DFT results

## CdSb-type ZnAs, (001)-oriented surface, top layer Zn, then As
DFT (r2SCAN) results
isotropic part of the surface stress tensor (positive for tension): -0.9 N/m

## SbAsSe3 (P21/m), (012) surface, ending in half a plane of Se over As, from the bulk band edges
r²SCAN+rVV10 results
E_vac − E_CBM: 5.2 eV

## LiNb0.125Ta0.875O3 (R3c), random alloy
DFT (r2SCAN) results
cell volume per atom: 11 Å^3/atom

## ordered In0.25Ga0.75N (P3m1), N-on-In antisite defect (NIn)
r²SCAN with HSE06 band edges results
zero-phonon transition energy for hole capture by the q = 0 defect: 1.30 eV
lattice relaxation energy for hole capture by the 0 charge state: 0.27 eV
mean phonon energy Eph for capture of a hole by the 0 charge state: 57 meV
lower bound to the Huang-Rhys S factor for hole capture at a centre in charge state 0: 4.8
classical hole capture barrier (q = 0): 0.96 eV
photoluminescence peak energy for radiative recombination of a valence-band hole with the defect in charge state 0: 1.03 eV

## wurtsalt ZnZrN2, vacant N site (VN), crystallographic site 1c: x/a = 2/3, y/b = 1/3, z/c = 0.19
r²SCAN with HSE06 band edges results
remark: further charges may be stable
photoluminescence linewidth at 300 K for recombination of a conduction-band electron with the defect in charge state +2: 0.46 eV

## Ca2Fe2Ge2C (C2/m), (100) surface, ending in Ca over C
DFT (r2SCAN) results
work function φ: 2.5 eV

## ScSiTe3 (P-31m), F atom occupying a Te lattice site (FTe)
r²SCAN+rVV10 with HSE06 band edges results
(+1/−1) CTL above the VBM: 0.96 eV
(+1/−1) CTL below the CBM: 0.28 eV

## Al6Ge5 (R-3c), Sb atom occupying a Ge lattice site (SbGe), Wyckoff 12c, x = 0, y = 0, z = 0.14
hybrid DFT (HSE06) results
(+1/0) CTL above the VBM: 0.83 eV
(+1/0) CTL below the CBM: 0.00 eV

## Rb2O2 (Immm), (011) surface, ending in Rb over O
DFT (r2SCAN) results
remark: The ionisation energy lies outside the usual range, so it may be wrong
isotropic part of the surface stress tensor (positive for tension): 0.6 N/m

## Y7ScO12 (C2/c), Y vacancy hopping, ion charge: 3, path: the easiest that leads in all three directions
r²SCAN on a learned potential's paths results
3D migration barrier via the mobile ion's own sites only: 2.72 eV

## AlN (F-43m), N vacancy, in the growth that favours it most
r²SCAN with HSE06 band edges results
defect formation enthalpy with the Fermi energy at midgap: 1.15 eV

## Pu2NBr3 (C2/m)
r²SCAN+rVV10 results
net magnetic moment μ: 1.7 μB/atom

## trigonal Se (P3_121), interstitial H (H_i), in the growth limit that most favours this defect
r²SCAN+rVV10 with HSE06 band edges results
defect formation enthalpy with the Fermi energy at midgap: 1.65 eV

## HgCd3Te4 (P-43m), Te vacancy, in the growth that favours it most
r²SCAN+rVV10 with HSE06 band edges results
remark: further charges may be stable
ΔEf(q = +2) with the Fermi energy at the VBM: 0.87 eV
ΔEf(q = +1) with the Fermi energy at the VBM: 1.96 eV
ΔEf(q = 0) with the Fermi energy at the VBM: 1.86 eV

## Bi3In5S12 (C2/m), N atom occupying a S lattice site (NS), Wyckoff site 4i, x = 0.19, y = 0, z = 0.35
r²SCAN with HSE06 band edges results
remark: further charges may be stable
(+3/+2) CTL above the VBM: 0.77 eV
(+3/+2) CTL below the CBM: 1.32 eV
(+2/−1) CTL above the VBM: 0.78 eV
(+2/−1) CTL below the CBM: 1.32 eV

## Tl2CS3 (C2/c), (110)-oriented surface, top layer Tl, then S
r²SCAN+rVV10 results
E_surf: 0.3 J/m2